Relaxed structures from a DFT study of Cu on Zn's site in ZnSe (F-43m)

They can include metastable forms and reference structures, such as a clean host or a free molecule. Learned potentials proposed many of the starting structures, and made any amorphous part.

A periodic cell (CuSe128Zn127, charge -1), relaxed in DD-r2SCAN (15.6% exact exchange):
256
Lattice="-11.328 11.328 11.328 11.328 -11.328 11.328 11.328 11.328 -11.328" pbc="T T T"
Se 9.93 9.931 -9.93
Zn 11.293 8.524 -8.524
Zn 8.523 11.294 -8.524
Se 9.913 7.077 -7.076
Se 7.076 9.913 -7.076
Zn 5.66 5.661 -5.66
Zn 11.324 5.666 -5.666
Zn 8.494 8.494 -5.671
Zn 5.666 11.325 -5.666
Se 9.912 9.912 -4.252
Se 4.246 4.246 -4.246
Se 9.912 4.246 -4.246
Se 15.574 4.249 -4.249
Se 7.078 7.079 -4.246
Se 12.744 7.081 -4.249
Se 4.245 9.912 -4.246
Se 7.081 12.745 -4.249
Se 4.249 15.575 -4.249
Zn 5.65 2.822 -2.822
Zn 11.327 2.831 -2.83
Zn 16.999 2.834 -2.833
Zn 2.822 5.651 -2.822
Zn 8.493 5.662 -2.831
Zn 14.159 5.666 -2.834
Zn 5.661 8.493 -2.831
Zn 11.326 8.498 -2.838
Zn 2.83 11.328 -2.83
Zn 8.497 11.326 -2.838
Zn 5.666 14.159 -2.834
Zn 2.833 16.999 -2.833
Se 4.237 1.415 -1.415
Se 9.91 1.415 -1.415
Se 15.58 1.415 -1.415
Se 1.415 4.237 -1.415
Se 7.078 4.247 -1.416
Se 12.744 4.248 -1.415
Se 4.246 7.078 -1.416
Se 9.912 7.08 -1.417
Se 1.415 9.91 -1.415
Se 7.08 9.912 -1.417
Se 4.247 12.745 -1.415
Se 1.415 15.581 -1.415
Cu -0.001 0 0
Zn 5.643 0 0
Zn 11.327 0 0
Zn 17.012 0 0
Zn 2.803 2.804 0.034
Zn 8.489 2.83 0.002
Zn 14.165 2.83 -0.001
Zn -0.001 5.643 0
Zn 5.661 5.662 0.004
Zn 11.327 5.664 0
Zn 2.83 8.49 0.002
Zn 8.497 8.497 0.001
Zn -0.001 11.328 0
Zn 5.663 11.328 0
Zn 2.83 14.166 -0.001
Zn -0.001 17.012 0
Se 4.237 -1.415 1.416
Se 9.91 -1.415 1.416
Se 15.58 -1.415 1.416
Se 1.397 1.397 1.398
Se 7.075 1.415 1.416
Se 12.745 1.415 1.416
Se 18.418 1.415 1.416
Se -1.416 4.237 1.416
Se 9.91 4.248 1.416
Se 15.577 4.247 1.417
Se 4.251 4.251 1.415
Se 1.415 7.075 1.416
Se 7.081 7.082 1.416
Se 12.743 7.08 1.417
Se -1.416 9.91 1.416
Se 4.247 9.911 1.416
Se 9.912 9.913 1.418
Se 1.415 12.746 1.416
Se 7.08 12.743 1.417
Se -1.416 15.581 1.416
Se 4.246 15.578 1.417
Se 1.415 18.418 1.416
Zn 5.65 -2.822 2.823
Zn 11.327 -2.831 2.831
Zn 16.999 -2.834 2.834
Zn 2.803 0.034 2.804
Zn 8.489 0.002 2.831
Zn 14.165 -0.002 2.831
Zn 0.033 2.804 2.804
Zn 5.656 2.834 2.834
Zn 11.328 2.831 2.831
Zn 17.005 2.822 2.823
Zn -2.823 5.651 2.823
Zn 2.833 5.657 2.834
Zn 8.496 5.666 2.835
Zn 14.162 5.662 2.832
Zn 0.001 8.49 2.831
Zn 5.666 8.497 2.835
Zn 11.329 8.498 2.838
Zn -2.831 11.328 2.831
Zn 2.83 11.328 2.831
Zn 8.497 11.33 2.838
Zn -0.002 14.166 2.831
Zn 5.661 14.163 2.832
Zn -2.834 16.999 2.834
Zn 2.822 17.005 2.823
Se 4.246 -4.246 4.247
Se 9.912 -4.246 4.246
Se 15.574 -4.249 4.25
Se 1.415 -1.415 4.238
Se 7.078 -1.417 4.247
Se 12.744 -1.416 4.248
Se -1.416 1.415 4.238
Se 9.91 1.416 4.248
Se 15.577 1.417 4.247
Se -4.247 4.246 4.247
Se 7.081 4.249 4.249
Se 12.743 4.246 4.246
Se -1.417 7.078 4.247
Se 4.249 7.081 4.249
Se -4.247 9.912 4.246
Se 1.415 9.911 4.248
Se -1.416 12.745 4.248
Se 4.245 12.743 4.246
Se -4.25 15.575 4.25
Se 1.416 15.578 4.247
Se 4.251 1.415 4.251
Se 1.414 4.251 4.252
Se 9.911 7.081 4.25
Se 7.081 9.911 4.25
Zn -0.001 0 5.644
Zn 5.66 -5.661 5.661
Zn 11.324 -5.666 5.667
Zn 2.822 -2.822 5.651
Zn 8.493 -2.831 5.662
Zn 14.159 -2.835 5.667
Zn 5.661 0.003 5.662
Zn 11.327 0 5.664
Zn -2.823 2.822 5.651
Zn 2.833 2.834 5.657
Zn 8.496 2.835 5.667
Zn 14.162 2.831 5.662
Zn -5.661 5.66 5.661
Zn 0.003 5.662 5.662
Zn 5.667 5.667 5.668
Zn 11.331 5.666 5.667
Zn -2.832 8.493 5.662
Zn 2.834 8.497 5.667
Zn 8.505 8.506 5.678
Zn -5.667 11.325 5.667
Zn -0.001 11.328 5.664
Zn 5.666 11.331 5.667
Zn -2.835 14.159 5.667
Zn 2.831 14.163 5.662
Se 9.912 -7.077 7.077
Se 7.078 -4.247 7.079
Se 12.744 -4.25 7.082
Se 4.246 -1.417 7.078
Se 9.912 -1.417 7.081
Se 1.415 1.415 7.076
Se 7.081 1.415 7.082
Se 12.743 1.417 7.081
Se -1.417 4.247 7.078
Se 4.249 4.249 7.082
Se 9.911 4.25 7.081
Se -4.247 7.079 7.079
Se 1.415 7.082 7.082
Se 7.081 7.082 7.082
Se 12.742 7.077 7.077
Se -7.077 9.913 7.077
Se -1.418 9.912 7.081
Se 4.249 9.911 7.082
Se 9.912 9.913 7.091
Se -4.25 12.745 7.082
Se 1.416 12.744 7.081
Se 7.076 12.743 7.077
Zn 11.293 -8.524 8.524
Zn 8.494 -5.671 8.495
Zn 5.661 -2.831 8.494
Zn 11.326 -2.838 8.498
Zn 2.83 0.002 8.49
Zn 8.497 0 8.498
Zn 0.001 2.83 8.49
Zn 5.666 2.835 8.497
Zn 11.329 2.838 8.498
Zn -2.832 5.662 8.494
Zn 2.834 5.666 8.497
Zn 8.505 5.677 8.506
Zn -5.672 8.494 8.495
Zn 0 8.497 8.498
Zn 5.677 8.506 8.506
Zn 11.361 8.524 8.524
Zn -8.525 11.294 8.524
Zn -2.839 11.326 8.498
Zn 2.837 11.33 8.498
Zn 8.523 11.362 8.524
Se 9.93 -9.931 9.931
Se 7.076 -7.077 9.913
Se 9.912 -4.253 9.913
Se 4.245 -4.246 9.913
Se 1.415 -1.415 9.911
Se 7.08 -1.417 9.913
Se -1.416 1.415 9.911
Se 4.247 1.416 9.911
Se 9.912 1.418 9.913
Se -4.247 4.246 9.913
Se 1.415 4.248 9.911
Se 7.081 4.25 9.912
Se -7.077 7.077 9.913
Se -1.418 7.08 9.913
Se 4.249 7.081 9.912
Se 9.912 7.091 9.913
Se -9.931 9.93 9.931
Se -4.253 9.913 9.913
Se 1.417 9.913 9.913
Se 7.09 9.913 9.913
Zn 8.524 -8.524 11.294
Zn 5.666 -5.666 11.325
Zn 2.83 -2.831 11.328
Zn 8.497 -2.838 11.327
Zn -0.001 0 11.328
Zn 5.663 0 11.328
Zn -2.831 2.831 11.328
Zn 2.83 2.831 11.329
Zn 8.497 2.838 11.33
Zn -5.667 5.666 11.325
Zn -0.001 5.664 11.328
Zn 5.666 5.666 11.332
Zn -8.525 8.524 11.294
Zn -2.839 8.498 11.327
Zn 2.837 8.498 11.33
Zn 8.523 8.524 11.362
Se 7.081 -4.25 12.745
Se 4.247 -1.416 12.745
Se 1.415 1.415 12.746
Se 7.08 1.417 12.744
Se -1.416 4.248 12.745
Se 4.245 4.246 12.744
Se -4.25 7.081 12.745
Se 1.416 7.08 12.744
Se 7.076 7.077 12.743
Zn 5.666 -2.835 14.16
Zn 2.83 -0.002 14.166
Zn -0.002 2.83 14.166
Zn 5.661 2.831 14.163
Zn -2.835 5.666 14.16
Zn 2.831 5.662 14.163
Se 4.249 -4.249 15.575
Se 1.415 -1.415 15.581
Se -1.416 1.415 15.581
Se 4.246 1.417 15.578
Se -4.25 4.249 15.575
Se 1.416 4.247 15.578
Zn 2.833 -2.834 17
Zn -0.001 0 17.013
Zn -2.834 2.834 17
Zn 2.822 2.822 17.006
Se 1.415 1.415 18.419

A periodic cell (CuSe128Zn127, net moment 1 μB), relaxed in r2SCAN:
256
Lattice="-11.3332 11.3332 11.3332 11.3332 -11.3332 11.3332 11.3332 11.3332 -11.3332" pbc="T T T"
Zn 5.666 5.666 -5.666
Zn 8.502 8.502 -5.682
Se 9.918 4.256 -4.258
Se 15.579 4.252 -4.25
Se 7.087 7.088 -4.258
Se 12.748 7.09 -4.263
Se 4.256 9.919 -4.258
Se 9.919 9.919 -4.264
Se 7.09 12.748 -4.263
Se 4.252 15.58 -4.25
Se 4.251 4.251 -4.244
Zn 5.672 2.837 -2.831
Zn 11.332 2.839 -2.836
Zn 16.995 2.836 -2.831
Zn 2.836 5.673 -2.831
Zn 8.504 5.673 -2.838
Zn 14.161 5.674 -2.84
Zn 5.672 8.504 -2.838
Zn 11.332 8.505 -2.843
Zn 2.839 11.333 -2.836
Zn 8.504 11.333 -2.843
Zn 5.673 14.162 -2.84
Zn 2.836 16.995 -2.83
Se 4.26 1.423 -1.411
Se 9.919 1.42 -1.417
Se 15.576 1.419 -1.415
Se 1.423 4.261 -1.411
Se 7.09 4.257 -1.418
Se 12.747 4.257 -1.419
Se 4.257 7.091 -1.418
Se 9.919 7.089 -1.42
Se 1.42 9.919 -1.417
Se 7.089 9.919 -1.42
Se 4.257 12.747 -1.419
Se 1.419 15.577 -1.415
Cu -0.001 0 0.001
Zn 5.673 0 0.001
Zn 11.333 0 0.001
Zn 16.992 0 0.001
Zn 8.504 2.839 0.001
Zn 14.162 2.839 0
Zn 2.852 2.853 0.005
Zn -0.001 5.673 0.001
Zn 5.679 5.68 -0.001
Zn 11.333 5.674 0.001
Zn 2.839 8.504 0.001
Zn 8.506 8.506 0
Zn -0.001 11.333 0.001
Zn 5.673 11.333 0.001
Zn 2.839 14.162 0
Zn -0.001 16.993 0.001
Se 1.415 1.416 1.347
Se 7.089 1.419 1.416
Se 12.747 1.42 1.418
Se 18.405 1.423 1.412
Se 4.267 4.267 1.418
Se 9.918 4.257 1.42
Se 15.575 4.257 1.419
Se 1.419 7.089 1.416
Se 7.092 7.093 1.421
Se 12.746 7.089 1.422
Se 4.257 9.919 1.42
Se 9.919 9.919 1.422
Se 1.42 12.747 1.418
Se 7.089 12.747 1.422
Se 4.257 15.575 1.419
Se 1.423 18.406 1.412
Zn 11.332 -2.839 2.837
Zn 2.819 0.011 2.785
Zn 8.503 0 2.832
Zn 14.162 0 2.832
Zn 19.847 -0.011 2.785
Zn 0.011 2.819 2.785
Zn 5.67 2.836 2.832
Zn 11.333 2.839 2.837
Zn 16.993 2.837 2.832
Zn 2.836 5.671 2.832
Zn 8.504 5.674 2.841
Zn 14.161 5.673 2.84
Zn 0 8.503 2.832
Zn 5.673 8.505 2.841
Zn 11.333 8.505 2.844
Zn 2.839 11.334 2.837
Zn 8.504 11.334 2.844
Zn -0.001 14.163 2.832
Zn 5.672 14.162 2.84
Zn 2.836 16.993 2.832
Zn -0.012 19.847 2.785
Se 1.411 -1.411 4.215
Se 7.086 -1.417 4.248
Se 18.425 -1.414 4.229
Se -1.412 1.411 4.215
Se 4.241 1.414 4.228
Se 15.579 1.417 4.248
Se 1.414 4.241 4.228
Se -1.417 7.086 4.248
Se 1.416 15.58 4.248
Se -1.415 18.425 4.229
Se 9.918 -4.256 4.259
Se 15.58 -4.252 4.252
Se 12.748 -1.418 4.25
Se 9.918 1.418 4.25
Se 7.086 4.252 4.252
Se 12.747 4.256 4.259
Se 4.252 7.086 4.252
Se 9.917 7.09 4.264
Se -4.257 9.919 4.259
Se 1.417 9.918 4.25
Se 7.09 9.918 4.264
Se -1.418 12.748 4.25
Se 4.256 12.747 4.259
Se -4.253 15.58 4.252
Zn 2.824 -2.825 5.643
Zn -0.001 0 5.642
Zn -2.825 2.825 5.643
Zn 5.666 -5.666 5.667
Zn 11.332 -5.675 5.682
Zn 8.5 -2.833 5.667
Zn 14.166 -2.833 5.667
Zn 5.658 0.001 5.652
Zn 11.333 0 5.667
Zn 17.007 -0.001 5.653
Zn 2.83 2.831 5.652
Zn 8.5 2.833 5.667
Zn 14.165 2.833 5.668
Zn -5.667 5.666 5.667
Zn 0 5.658 5.652
Zn 5.667 5.667 5.668
Zn 11.333 5.675 5.682
Zn -2.834 8.501 5.668
Zn 2.832 8.5 5.667
Zn 8.508 8.508 5.691
Zn -5.675 11.332 5.682
Zn -0.001 11.333 5.667
Zn 5.674 11.334 5.682
Zn -2.833 14.166 5.667
Zn 2.832 14.166 5.668
Zn -0.001 17.008 5.653
Se 9.918 -7.092 7.106
Se 7.08 -4.247 7.083
Se 12.749 -4.247 7.087
Se 4.242 -1.415 7.07
Se 9.915 -1.415 7.084
Se 1.413 1.414 7.069
Se 7.076 1.414 7.075
Se 12.75 1.415 7.084
Se -1.416 4.243 7.07
Se 4.245 4.246 7.075
Se 9.916 4.247 7.087
Se -4.247 7.081 7.083
Se 1.414 7.077 7.075
Se 7.081 7.082 7.089
Se 12.747 7.092 7.106
Se -7.093 9.919 7.106
Se -1.415 9.916 7.084
Se 4.246 9.916 7.087
Se 9.921 9.922 7.119
Se -4.247 12.75 7.087
Se 7.092 12.747 7.106
Se 1.414 12.751 7.084
Zn 11.321 -8.514 8.55
Zn 8.496 -5.662 8.503
Zn 5.659 -2.829 8.493
Zn 11.332 -2.83 8.502
Zn 2.828 0 8.491
Zn 8.493 0 8.497
Zn 0 2.828 8.491
Zn 5.66 2.829 8.495
Zn 11.333 2.83 8.503
Zn -2.829 5.659 8.493
Zn 2.828 5.66 8.495
Zn 8.496 5.66 8.502
Zn -5.663 8.497 8.503
Zn 0 8.494 8.497
Zn 5.66 8.497 8.502
Zn 11.344 8.514 8.55
Zn -8.515 11.322 8.55
Zn -2.83 11.333 8.503
Zn 2.829 11.333 8.503
Zn 8.514 11.344 8.55
Se 7.065 -7.066 9.916
Se 4.24 -4.241 9.913
Se 9.913 -4.244 9.918
Se 1.413 -1.414 9.912
Se 7.076 -1.414 9.914
Se -1.414 1.414 9.912
Se 4.243 1.414 9.913
Se 9.912 1.414 9.917
Se -4.241 4.24 9.913
Se 1.413 4.244 9.913
Se 7.076 4.242 9.915
Se -7.066 7.066 9.916
Se -1.415 7.076 9.914
Se 4.242 7.076 9.915
Se 9.909 7.072 9.922
Se -4.244 9.914 9.918
Se 1.413 9.913 9.917
Se 7.072 9.91 9.922
Se 9.917 -9.917 9.987
Se -9.918 9.918 9.987
Zn 8.48 -8.48 11.329
Zn 5.653 -5.653 11.336
Zn 2.826 -2.827 11.334
Zn 8.493 -2.829 11.333
Zn -0.001 0 11.334
Zn 5.659 0 11.334
Zn -2.827 2.827 11.334
Zn 2.826 2.827 11.333
Zn 8.493 2.829 11.334
Zn -5.654 5.653 11.336
Zn -0.001 5.659 11.334
Zn 5.653 5.653 11.332
Zn -8.481 8.48 11.329
Zn -2.829 8.494 11.333
Zn 2.828 8.494 11.334
Zn 8.48 8.48 11.339
Se 9.909 -7.072 12.745
Se 9.913 4.244 12.75
Se -7.073 9.91 12.745
Se 4.243 9.914 12.75
Se 9.917 9.917 12.681
Se 7.075 -4.242 12.752
Se 4.243 -1.414 12.755
Se 9.912 -1.414 12.751
Se 1.413 1.414 12.756
Se 7.076 1.414 12.753
Se -1.414 4.244 12.755
Se 4.24 4.24 12.754
Se -4.243 7.076 12.752
Se 1.414 7.076 12.753
Se 7.065 7.066 12.751
Se -1.415 9.913 12.751
Zn 8.496 -5.66 14.165
Zn 5.66 -2.829 14.173
Zn 2.828 -0.001 14.177
Zn 8.493 0 14.171
Zn -0.001 2.828 14.177
Zn 5.659 2.829 14.174
Zn -2.829 5.66 14.173
Zn 2.828 5.659 14.174
Zn 8.496 5.662 14.165
Zn -5.661 8.496 14.165
Zn 5.662 8.497 14.165
Se 7.081 -7.082 15.579
Se 4.245 -4.246 15.592
Se 1.413 -1.414 15.599
Se -1.414 1.414 15.599
Se 4.242 1.415 15.597
Se -4.246 4.246 15.592
Se 1.415 4.243 15.597
Se -7.082 7.082 15.579
Zn 2.83 -2.831 17.016
Zn -0.001 0 17.026
Zn -2.831 2.831 17.016
Zn 2.824 2.825 17.024
Se 1.411 1.411 18.452

A periodic cell (CuSe128Zn127, charge -1), relaxed in r2SCAN:
256
Lattice="-11.3332 11.3332 11.3332 11.3332 -11.3332 11.3332 11.3332 11.3332 -11.3332" pbc="T T T"
Se 9.941 9.942 -9.942
Zn 11.297 8.529 -8.528
Zn 8.528 11.298 -8.529
Se 9.917 7.081 -7.081
Se 7.081 9.917 -7.081
Zn 5.662 5.663 -5.662
Zn 11.329 5.669 -5.669
Zn 8.497 8.498 -5.673
Zn 5.669 11.329 -5.669
Se 15.581 4.251 -4.251
Se 12.75 7.085 -4.252
Se 9.917 9.917 -4.255
Se 7.084 12.75 -4.252
Se 4.251 15.582 -4.251
Se 4.247 4.248 -4.247
Se 9.916 4.248 -4.248
Se 7.081 7.082 -4.248
Se 4.247 9.917 -4.248
Zn 5.652 2.823 -2.823
Zn 11.332 2.832 -2.832
Zn 17.006 2.835 -2.835
Zn 2.823 5.653 -2.823
Zn 8.496 5.664 -2.832
Zn 14.165 5.669 -2.836
Zn 5.664 8.497 -2.832
Zn 11.331 8.501 -2.839
Zn 2.831 11.333 -2.832
Zn 8.501 11.331 -2.839
Zn 5.668 14.166 -2.836
Zn 2.835 17.007 -2.835
Se 4.238 1.416 -1.415
Se 9.914 1.416 -1.415
Se 15.588 1.416 -1.416
Se 1.415 4.238 -1.415
Se 7.08 4.248 -1.417
Se 12.75 4.25 -1.416
Se 4.248 7.081 -1.417
Se 9.916 7.083 -1.417
Se 1.415 9.915 -1.415
Se 7.083 9.917 -1.417
Se 4.249 12.751 -1.416
Se 1.415 15.588 -1.416
Cu -0.001 0 0.001
Zn 5.645 0 0
Zn 11.333 0 0
Zn 17.02 0 0
Zn 2.804 2.804 0.036
Zn 8.493 2.832 0.002
Zn 14.172 2.832 -0.002
Zn -0.001 5.646 0
Zn 5.664 5.664 0.004
Zn 11.333 5.667 0
Zn 2.831 8.494 0.002
Zn 8.501 8.501 0.001
Zn -0.001 11.333 0
Zn 5.666 11.333 0
Zn 2.831 14.173 -0.002
Zn -0.001 17.02 0
Se 4.238 -1.415 1.416
Se 9.914 -1.416 1.416
Se 15.588 -1.416 1.416
Se 1.391 1.391 1.392
Se 7.078 1.416 1.417
Se 12.751 1.416 1.416
Se 18.428 1.415 1.416
Se -1.416 4.238 1.416
Se 9.915 4.25 1.417
Se 15.585 4.248 1.417
Se 4.252 4.252 1.416
Se 1.416 7.078 1.416
Se 7.085 7.085 1.417
Se 12.749 7.083 1.418
Se -1.416 9.915 1.416
Se 4.249 9.916 1.417
Se 9.917 9.917 1.419
Se 7.083 12.749 1.418
Se 1.415 12.752 1.416
Se -1.417 15.588 1.416
Se 4.248 15.586 1.417
Se 1.415 18.428 1.416
Zn 5.652 -2.823 2.824
Zn 11.332 -2.832 2.832
Zn 17.006 -2.835 2.836
Zn 2.804 0.035 2.805
Zn 8.493 0.002 2.832
Zn 14.172 -0.002 2.832
Zn 0.035 2.804 2.805
Zn 5.659 2.835 2.836
Zn 11.333 2.832 2.832
Zn 17.013 2.823 2.824
Zn -2.824 5.653 2.824
Zn 2.835 5.66 2.836
Zn 8.5 5.669 2.837
Zn 14.169 5.664 2.833
Zn 0.001 8.494 2.832
Zn 5.668 8.501 2.837
Zn 11.334 8.501 2.84
Zn -2.833 11.333 2.832
Zn 2.831 11.334 2.832
Zn 8.501 11.335 2.84
Zn -0.003 14.172 2.832
Zn 5.664 14.17 2.833
Zn -2.836 17.007 2.836
Zn 2.823 17.013 2.824
Se 4.247 -4.248 4.248
Se 9.916 -4.248 4.248
Se 1.415 -1.416 4.239
Se 7.08 -1.417 4.249
Se -1.416 1.416 4.239
Se 15.585 1.417 4.249
Se -4.248 4.248 4.248
Se 12.749 4.248 4.248
Se -1.418 7.081 4.249
Se -4.249 9.917 4.248
Se 4.247 12.75 4.248
Se 1.416 15.585 4.249
Se 15.581 -4.251 4.252
Se 12.75 -1.416 4.25
Se 4.252 1.416 4.253
Se 9.915 1.416 4.25
Se 1.415 4.252 4.253
Se 7.084 4.251 4.252
Se 4.251 7.085 4.252
Se 9.916 7.085 4.253
Se 1.416 9.916 4.25
Se 7.084 9.916 4.253
Se -1.417 12.751 4.25
Se -4.252 15.582 4.252
Zn 0 0 5.646
Zn 5.662 -5.663 5.663
Zn 11.329 -5.669 5.669
Zn 2.823 -2.823 5.653
Zn 8.496 -2.832 5.665
Zn 14.165 -2.836 5.669
Zn 5.664 0.004 5.665
Zn 11.333 0 5.667
Zn -2.824 2.823 5.653
Zn 2.835 2.835 5.66
Zn 8.5 2.836 5.669
Zn 14.169 2.832 5.664
Zn -5.663 5.663 5.663
Zn 0.003 5.664 5.664
Zn 5.67 5.67 5.671
Zn 11.337 5.669 5.669
Zn -2.833 8.497 5.665
Zn 2.836 8.501 5.669
Zn 8.509 8.51 5.681
Zn -5.67 11.329 5.669
Zn -0.001 11.333 5.667
Zn 5.668 11.337 5.669
Zn -2.837 14.165 5.669
Zn 2.832 14.169 5.664
Se 9.917 -7.081 7.081
Se 12.75 -4.252 7.085
Se 7.081 -4.249 7.082
Se 4.248 -1.417 7.081
Se 9.916 -1.418 7.084
Se 1.416 1.416 7.079
Se 7.085 1.416 7.086
Se 12.749 1.418 7.084
Se -1.418 4.249 7.081
Se 4.251 4.251 7.085
Se 9.916 4.252 7.085
Se -4.249 7.082 7.082
Se 1.416 7.085 7.086
Se 7.085 7.085 7.086
Se 12.748 7.081 7.081
Se -7.082 9.917 7.081
Se -1.418 9.917 7.084
Se 4.252 9.916 7.085
Se 9.917 9.918 7.095
Se 1.417 12.75 7.084
Se 7.08 12.749 7.081
Se -4.253 12.75 7.085
Zn 11.297 -8.529 8.529
Zn 8.497 -5.673 8.498
Zn 5.664 -2.832 8.497
Zn 11.331 -2.839 8.502
Zn 2.831 0.002 8.494
Zn 8.501 0 8.502
Zn 0.001 2.832 8.494
Zn 5.669 2.836 8.501
Zn 11.335 2.839 8.502
Zn -2.833 5.664 8.497
Zn 2.836 5.669 8.501
Zn 8.509 5.68 8.51
Zn -5.674 8.498 8.498
Zn 0 8.501 8.502
Zn 5.68 8.51 8.51
Zn 11.368 8.529 8.529
Zn -8.529 11.298 8.529
Zn -2.84 11.331 8.502
Zn 2.839 11.335 8.502
Zn 8.528 11.368 8.529
Se 9.941 -9.942 9.942
Se 7.08 -7.081 9.918
Se 9.917 -4.255 9.917
Se 4.247 -4.248 9.917
Se 1.415 -1.416 9.915
Se 7.083 -1.418 9.917
Se -1.416 1.416 9.915
Se 4.249 1.416 9.916
Se 9.917 1.418 9.918
Se -4.249 4.248 9.917
Se 1.416 4.25 9.916
Se 7.084 4.252 9.917
Se -7.082 7.081 9.918
Se -1.418 7.083 9.917
Se 4.252 7.085 9.917
Se 9.917 7.095 9.918
Se -9.943 9.942 9.942
Se -4.256 9.917 9.918
Se 1.418 9.917 9.918
Se 7.094 9.918 9.918
Zn 8.528 -8.529 11.298
Zn 5.669 -5.669 11.33
Zn 2.831 -2.832 11.333
Zn 8.501 -2.839 11.332
Zn -0.001 0 11.334
Zn 5.666 0 11.334
Zn -2.832 2.832 11.333
Zn 2.831 2.832 11.334
Zn 8.501 2.839 11.335
Zn -5.67 5.669 11.329
Zn -0.001 5.666 11.333
Zn 5.668 5.669 11.338
Zn -8.529 8.529 11.298
Zn -2.84 8.501 11.332
Zn 2.839 8.501 11.335
Zn 8.528 8.529 11.369
Se 7.083 1.418 12.75
Se 4.247 4.248 12.75
Se 1.417 7.083 12.75
Se 7.08 7.081 12.749
Se 7.084 -4.252 12.751
Se 4.249 -1.416 12.751
Se 1.415 1.416 12.752
Se -1.417 4.25 12.751
Se -4.253 7.085 12.751
Zn 5.668 -2.836 14.166
Zn 2.831 -0.002 14.173
Zn -0.002 2.832 14.173
Zn 5.664 2.832 14.17
Zn -2.837 5.669 14.166
Zn 2.832 5.664 14.17
Se 4.251 -4.251 15.582
Se 1.415 -1.416 15.589
Se -1.417 1.416 15.588
Se 4.248 1.417 15.586
Se 1.416 4.248 15.586
Se -4.252 4.251 15.582
Zn 2.835 -2.835 17.007
Zn -0.001 0 17.021
Zn -2.836 2.835 17.007
Zn 2.823 2.823 17.014
Se 1.415 1.416 18.429
